With DFT (r2SCAN), we obtain for tetragonal Zr$_3$Ni$_4$Bi$_2$Sb$_2$ (I$\bar{4}$2m, #121) an electron mass (in the ab plane) of 1.4 m_e and an electron mass (along c) of 0.47 m_e.